Computed values

A sheet of SnMgO2 was studied in HSE06@PBE, where its calculated electronic band gap equals 2.99 eV.